{"compound": "amorphous HfO2 with 6.7 OH/nm²", "system": "reaction O-H* + AlEt3 → O-AlEt2* + C2H6 (first ligand exchange), A = 1.19 nm² per surface cell", "method": "r2SCAN+rVV10", "remark": "this method missed its lab check on barriers; one patch of a glass that a learned potential made", "forward reaction barrier from the adsorbed state [eV]": 0.45, "transition state energy with respect to the isolated reactants [eV]": -1.55, "barrier for the back reaction of the adsorbed products [eV]": 2.08}
{"compound": "amorphous TiO2 with 4.1 OH/nm²", "system": "reaction O-[C4H12NSi]* + MoCl5 → O-MoCl4* + [C4H12NSi]Cl* at a full inhibitor layer of bis(dimethylamino)dimethylsilane (bound by SiMe2(NMe2)2 + H* → SiC4H12N* + C2H7N; 2.0 per nm²), A = 1.46 nm² per cell", "method": "HSE06-D3(BJ)//r2SCAN+rVV10", "remark": "not checked against measurements; its electronic state is in doubt; one patch of a glass that a learned potential made; the adsorbed precursor is ionized, so this holds only at about one per cell", "transition-state energy relative to the adsorbed state [eV]": 0.82}
{"compound": "noncrystalline Si3N4 having NH2 at 4.3 per nm² and NH at 4.3 per nm², plus the surface species produced by Mo(cht)(CO)3 → Mo(cht)(CO)2* + CO", "system": "reaction Mo(cht)(CO)2* + H2 → MoH(cht)(CO)2* + H* (with that H on an atom that held the fragment), A = 1.16 nm² per cell", "method": "ωB97M-V//r2SCAN+rVV10", "remark": "not checked against measurements; a lower path may exist; its edge-sharing tetrahedra may be unusually reactive; one patch of a glass that a learned potential made; the adsorbed and transition states count from slightly different forms of the surface; the reference surface relaxed to a lower form; the slab has a lower form", "transition-state energy relative to the adsorbed state [eV]": 1.00}
{"compound": "α-cristobalite SiO2(101) with 4.9 single Si-OH groups per nm²", "system": "etch step (*O)SiF3 + HF(g) → *OH + SiF4(g) (HF breaking the last Si-O back bond, with a neighbouring group of the surface as the proton's relay; once the site has reacted with 2 HF), surface area of 1.63 nm² per cell", "method": "RPBE//r2SCAN+rVV10", "remark": "r2SCAN+rVV10 missed its lab check on barriers", "intrinsic barrier from the adsorbed state [eV]": 2.35, "TS energy relative to separated reactants [eV]": 1.92, "ETS − E_products(ads) [eV]": 2.28}
{"compound": "otherwise Cl-passivated Si(001)-2×1 surface", "system": "reaction SiH3CH3(g) → SiH2CH3* + H* (dissociative adsorption) at the two atoms of one dimer (bare Si and bare Si), A = 2.36 nm² per surface cell", "method": "r2SCAN+rVV10", "remark": "this method missed its lab check on barriers", "forward reaction barrier from the adsorbed state [eV]": 0.30, "transition state energy with respect to the isolated reactants [eV]": -0.48, "reverse reaction barrier [eV]": 2.03}
{"compound": "otherwise H-passivated Si(001)-2×1 surface", "system": "reaction CH3* + H* → CH4(g) (recombinative desorption) at neighbouring atoms of two dimers in one row (Si-CH3 and Ge-H), A = 2.36 nm² per surface cell", "method": "HSE06-D3(BJ)//r2SCAN+rVV10", "remark": "r2SCAN+rVV10 missed its lab check on barriers; a state with two lone dangling bonds may have a lower, spin-polarized form", "barrier height [eV]": 2.80, "barrier for the back reaction of the adsorbed products [eV]": 1.11}
{"compound": "otherwise H-passivated Si(001)-2×1 surface", "system": "reaction B2H6(g) → BH3* + BH3(g) (dissociative adsorption; one BH3 stays on the C atom) at the two atoms of one dimer (bare Si and bare C), A = 2.36 nm² per surface cell", "method": "RPBE//r2SCAN+rVV10", "remark": "r2SCAN+rVV10 missed its lab check on barriers; the saddle covers only part of the step", "forward reaction barrier from the adsorbed state [eV]": 0.27, "transition state energy with respect to the isolated reactants [eV]": 0.39, "effective energy barrier including the desorption step (largest climb from any state to any later state) [eV]": 0.39}
{"compound": "otherwise Cl-covered Ge(001)-2×1", "system": "reaction BH3(g) → BH2* + H* (dissociative adsorption) at the two atoms of one dimer (bare Ge and bare Ge), 2.56 nm² cell", "method": "HSE06-D3(BJ)//r2SCAN+rVV10 with a ωB97M-V cluster correction", "remark": "r2SCAN+rVV10 missed its lab check on barriers", "forward reaction barrier from the adsorbed state [eV]": -0.02, "transition state energy with respect to the isolated reactants [eV]": -1.31}
{"compound": "pristine Cu(111) surface", "system": "reaction MoCl3* → MoCl2* + Cl* (further dissociation; following MoCl5 → MoCl4* + Cl* and then MoCl4* → MoCl3* + Cl*; the grafted Mo is bonded to four Cu of the surface), A = 0.88 nm² per surface cell", "method": "RPBE//r2SCAN+rVV10", "remark": "not checked against measurements", "barrier height [eV]": 0.38}
{"compound": "clean tungsten (110) surface", "system": "reaction Mo(C6H6)2 → C12H11Mo* + H* (by C-H scission) at a full inhibitor layer of bis(dimethylamino)dimethylsilane (bound by SiMe2(NMe2)2 → SiC4H12N* + C2H6N*; 1.3 per nm²), less one molecule per cell,, A = 1.48 nm² per cell", "method": "rev-vdW-DF2//r2SCAN+rVV10", "remark": "not checked against measurements", "transition-state energy relative to the adsorbed state [eV]": 0.33}
{"compound": "vitreous HfSiO4", "system": "reaction Hf-O + NH3 → Hf-NH2 + H-O of one molecule with one Hf-O bond, for one representative 2.16 Å Hf–O bond, attacked Hf coordinated by 7 O, leaving O by 3 Hf, at 90° and 147° to the breaking bond", "method": "r2SCAN+rVV10", "remark": "barely checked against measurements; a learned potential made the glass; other bonds change too; probably about 0.2 eV too low, to judge by coupled cluster on molecules; the search is unsure in glasses with a metal; includes the molecule's move from another atom, where it may react more easily; the attacked bond doesn't fully break", "activation energy relative to the molecule's lowest-energy state next to the bond [eV]": 2.10}
{"compound": "otherwise H-passivated Ge(001)-2×1 surface", "system": "reaction SiH4(g) → SiH3* + H* (dissociative adsorption; SiH3 goes to the Ge atom and H to the Sn atom) at the two atoms of one dimer (bare Ge and bare Sn), A = 2.56 nm² per surface cell", "method": "HSE06-D3(BJ)//r2SCAN+rVV10", "remark": "r2SCAN+rVV10 missed its lab check on barriers", "forward reaction barrier from the adsorbed state [eV]": 1.52, "transition state energy with respect to the isolated reactants [eV]": 1.12, "reverse reaction barrier [eV]": 2.56, "overall activation energy, largest rise from any state to a later one [eV]": 1.52}
{"compound": "AlN(0001), with NH2 on three in four of the top Al atoms and NH3 on the rest", "system": "reaction N-H* + Hf(MeCp)2Me2 → N-Hf(MeCp)Me2* + MeCpH (Hf(MeCp)2Me2 = dimethylbis(methylcyclopentadienyl)hafnium), 1.00 nm² cell", "method": "HSE06-D3(BJ)//r2SCAN+rVV10", "remark": "r2SCAN+rVV10 missed its lab check on barriers; a higher saddle may lie on the way; a lower path may exist; crowded by its periodic images; the polar slab has an unscreened field", "transition-state energy relative to the adsorbed state [eV]": 2.59, "TS energy relative to separated reactants [eV]": 1.78}
{"compound": "TiN(111) with θ(O) = 1 at the next N sites and θ(H) = 1/3 on top of the O", "system": "reaction O-H* + MoCp2H2 → O-MoH(C5H5)2* + H2 (MoCp2H2 = bis(cyclopentadienyl)dihydridomolybdenum), A = 0.93 nm² per cell", "method": "r2SCAN+rVV10", "remark": "this method missed its lab check on barriers; from a constrained structure, not a true saddle", "transition-state energy relative to the adsorbed state [eV]": 1.25, "TS energy relative to separated reactants [eV]": 0.15}
{"compound": "InP(001) 2×2 surface under H coverage", "system": "reaction SiH4(g) + H* → SiH3* + H2(g) (exchange with a surface group; the molecule's H atom bonds to the surface group's H atom, and the rest of the molecule stays on the surface) at a surface P atom, one H atom per surface dimer, 1.39 nm² supercell", "method": "ωB97M-V//r2SCAN+rVV10", "remark": "not checked against measurements", "forward reaction barrier from the adsorbed state [eV]": 2.08, "transition state energy with respect to the isolated reactants [eV]": 1.71, "barrier for the back reaction of the adsorbed products [eV]": 1.28, "effective energy barrier including the desorption step (largest climb from any state to any later state) [eV]": 2.08}
{"compound": "Cu2O(100) with 5.6 bridging OH/nm² (model of native copper oxide)", "system": "reaction Si(nPr)(OMe)3 → Si(nPr)(OMe)2* + OMe* (Si(nPr)(OMe)3 = trimethoxy(propyl)silane), A = 1.43 nm² per cell", "method": "HSE06-D3(BJ)//r2SCAN+rVV10", "remark": "r2SCAN+rVV10 missed its lab check on barriers; a lower path may exist", "transition-state energy relative to the adsorbed state [eV]": 1.30, "TS energy relative to separated reactants [eV]": 0.11}
{"compound": "clean a-InGaZnO4 surface", "system": "etch step SF4(g) → F (on 1 Ga) + SF3 (on 1 O) (SF4 breaking its S-F bond), simulation cell of 1.16 nm²", "method": "r2SCAN+rVV10", "remark": "not checked against measurements; no saddle was found; one patch of a glass that a learned potential made; the barrier from the intact adsorbed state is unknown", "activation energy Ea referenced to the path's starting point [eV]": 0.00}
{"compound": "clean ruthenium (0001) surface", "system": "reaction HfI4 → HfI3* + I*, A = 1.01 nm² per cell", "method": "r2SCAN+rVV10", "remark": "this method missed its lab check on barriers; other bonds change too", "transition-state energy relative to the adsorbed state [eV]": 0.09, "TS energy relative to separated reactants [eV]": -5.58}
{"compound": "clean rhodium (111) surface", "system": "reaction HfCl4 → HfCl3* + Cl*, A = 0.99 nm² per cell", "method": "RPBE//r2SCAN+rVV10", "remark": "r2SCAN+rVV10 missed its lab check on barriers; its electronic state is in doubt; r2SCAN+rVV10's magnetism here may be an artefact", "transition-state energy relative to the adsorbed state [eV]": 0.23, "TS energy relative to separated reactants [eV]": -0.07}
{"compound": "amorphous WO3 with an OH density of 4.1 nm⁻², as a model of native W oxide", "system": "reaction EtOH → OEt* + H* (by O-H scission; EtOH = ethanol), A = 1.46 nm² per cell", "method": "r2SCAN+rVV10", "remark": "this method missed its lab check on barriers; one patch of a glass that a learned potential made", "transition-state energy relative to the adsorbed state [eV]": 1.17, "TS energy relative to separated reactants [eV]": 0.16}
{"compound": "clean molybdenum (110) surface", "system": "reaction C2H5S* → C2H5* + S* at a full inhibitor layer of ethanethiol (bound by EtSH → C2H5S* + ½ H2; 5.9 per nm²), A = 1.54 nm² per cell", "method": "optB88-vdW//r2SCAN+rVV10", "remark": "r2SCAN+rVV10 missed its lab check on layers' densities and losses", "activation energy Ea [eV]": 0.65}
{"compound": "amorphous Si2N2O surface bearing 1.7 NH2 groups, 3.4 OH groups and 3.4 NH groups per square nanometer", "system": "etch step (*N)(*O)2Si(NH2) + HF(g) + H2O(g) → (*N)(*O)2SiF + H2O(g) + NH3(g) (HF replacing NH2, with H2O as the proton's relay), Si site with initial bond lengths Si-O 1.63, 1.64 Å and Si-N 1.71, 1.72 Å, breaking the 1.71 Å bond, 1.18 nm² cell", "method": "HSE06-D3(BJ)//r2SCAN+rVV10", "remark": "r2SCAN+rVV10 missed its lab check on barriers; its edge-sharing tetrahedra may be unusually reactive; one patch of a glass that a learned potential made; one site of one small amorphous model; the surface is metastable, as it has a lower form", "ΔE‡ relative to the adsorbed reactants [eV]": 0.58, "barrier height relative to the separated reactants [eV]": -0.80, "transition-state energy relative to the adsorbed products [eV]": 1.24, "overall Ea (max. rise from any state to a later one, incl. desorption) [eV]": 1.22}
{"compound": "F-terminated β-Ga2O3(010) (11.6 F/nm²)", "system": "ligand transfer F* + Al(C2H5)3 → C2H5* + AlF(C2H5)2, which hands C2H5 to a top Ga atom (originally bonded to 3 F and 2 O), surface area of 1.37 nm² per cell", "method": "HSE06-D3(BJ)//r2SCAN+rVV10", "remark": "r2SCAN+rVV10 missed its lab check on barriers; a ligand has nearly transferred in the adsorbed state; the saddle may be that of another motion; the surface is metastable, as it has a lower form", "intrinsic barrier from the adsorbed state [eV]": 0.31}